Computed values

Compound, Space group, Case, Method, Remark, Result
La6As3TeSe2, P-1, "neutral As vacancy defect (site 2 of 2), 36-site supercell, all Δμ = 0 relative to the elemental phases", DFT (PBEsol), -, defect formation energy 4.0 eV
(100) Co3Mn surface, I4/mmm, 8.6 Å thick, HSEsol, -, calculated band gap 0.0 eV
BeP2 (beryllium diphosphide), C2/c, "Ga replacing Be (site 2 of 2), site fraction 1/8", HSE06 hybrid DFT, -, calculated widest gap near the Fermi level 1.460 eV; calculated gap between filled and empty levels 0.000 eV
(100) AlSc2Y2N5 surface, C2/m, 14.1 Å thick, r2SCAN+SOC, -, surface energy 3.0 J/m2
(11-20) ordered In0.2Ga0.8P surface, R3m, 7.8 Å thick, DFT (PBEsol), -, electron affinity 4.2 eV
NiCo2Ti2Si4, P-3m1, -, r2SCAN meta-GGA, -, density of states within about 0.4 eV of the Fermi level 0.424 states/eV per atom
Ti2TaMoS8, Imm2, -, r2SCAN+D3(BJ), -, density of states within about 0.4 eV of the Fermi level 0.365 states/eV per atom
NiMgP, P63/mmc, "B replacing P, site fraction 1/8", r2SCAN meta-GGA, -, lattice constant a 3.693 Å; lattice constant c 7.378 Å; mean distance from the doped site to its 3 nearest neighbours 1.983 Å; change in volume per atom -2.175 %
MgCdZn2Se4, I-42m, -, DD-r2SCANH, -, calculated widest gap near the Fermi level 2.895 eV; calculated gap between filled and empty levels 2.895 eV
RaAlO6I, P312, "neutral O interstitial, 27-atom cell", SCAN, doubtful: the cell's symmetry or starting geometry may have kept it from a lower structure, calculated widest gap near the Fermi level 2.247 eV; calculated gap between filled and empty levels 0.000 eV
(100) In2Ag2Au3 surface, C2/m, 9.2 Å thick, SOGGA, doubtful: it includes the strain energy of another functional's geometry, surface energy 1.1 J/m2
(10-10) Al3PdY3Si2 surface, P-62m, 11.8 Å thick, DFT-LDA, doubtful: it includes the strain energy of another functional's geometry, surface energy 1.5 J/m2
(110) Zn3PtCa surface, Cmcm, 5.1 Å thick, r2SCAN meta-GGA, -, surface energy 1.0 J/m2
(010) AgCoY4 surface, C2/c, 12.1 Å thick, HISS, doubtful: it includes the strain energy of another functional's geometry, surface energy 0.8 J/m2
ordered LaPt2Ge0.5Si1.5, P-4m2, "neutral Pt-on-Si antisite defect (5-fold site), 30-atom host supercell", HISS, -, density of states within about 0.4 eV of the Fermi level 0.345 states/eV per atom
HfNbNiGe2, C2/m, "Pt substituting for Ni, 1 in 6", HSE12s, -, density of states within about 0.4 eV of the Fermi level 0.372 states/eV per atom
ordered Mg0.25Zn0.75S0.5Se0.5, P3m1, "Ga replacing Zn (site 4 of 6), site fraction 1/18", optPBE-vdW, doubtful: it includes the strain energy of another functional's geometry, substitution energy 1.3 eV
Pt3RuZr2Si4, P-4m2, "neutral Ru-on-Pt antisite defect (4-fold site), 30-atom host supercell", r2SCAN meta-GGA, -, mean outward shift of the defect site's first shell of neighbours -0.055 Å; largest shift of a host atom 0.055 Å
RuAg2Br6, R-3, "free-standing 2D crystal, 2 ML", BEEF-vdW, -, calculated band gap 0.0 eV
AlB2-type MgB2, P6/mmm, "S substituting for B, 1 in 48", PET-MAD-S 1.6 (machine-learned potential), -, substitution energy -0.4 eV
PtIr5Mo2, Amm2, "Ti replacing Mo (site 2 of 2), site fraction 1/8", PET-OMAD-S (machine-learned potential), -, substitution energy -2.0 eV
(010) B4PAs2Sb surface, Cm, 8.5 Å thick, EV93, -, ionization energy 4.9 eV
WTa, P-1, "Zr replacing Ta (site 3 of 4), site fraction 1/16", WC, -, density of states within about 0.4 eV of the Fermi level 0.736 states/eV per atom
(110) IrYCa surface, F-43m, 16.6 Å thick, N12-SX, doubtful: the gap is so narrow that the bands may be crossed or inverted, calculated smallest direct gap 0.064 eV
SrAu6Ga2, C2/m, "neutral Au-on-Sr antisite, 36-atom cell, from the pure elements", PET-OMat-S (machine-learned potential), -, defect formation energy 3.5 eV
AlCd2LiSe4, I-4, "Zn replacing Al, site fraction 1/5", PET-OMat-S (machine-learned potential), -, substitution energy 1.2 eV
ZnPd5P, P4/mmm, -, r2SCAN meta-GGA, -, density of states within about 0.4 eV of the Fermi level 0.420 states/eV per atom
(010) TlLi2Cl3 surface, Immm, 7.7 Å thick, mBEEF, -, electron affinity 3.0 eV
(100) RuMnCaGe2 surface, I-4m2, 6.0 Å thick, r2SCAN meta-GGA, -, work function 4.0 eV
ordered Mg0.5Hg0.5Te, P3m1, -, r2SCAN meta-GGA, -, volume 35 Å³/atom
CaV2O5, Cmcm, -, r2SCAN meta-GGA, -, volume 14 Å³/atom
Cr3Ge, Pm-3n, "Si substituting for Ge, 1 in 8", r2SCAN meta-GGA, -, lattice constant a 4.538 Å; mean distance from the doped site to its 12 nearest neighbours 2.512 Å; change in volume per atom -0.543 %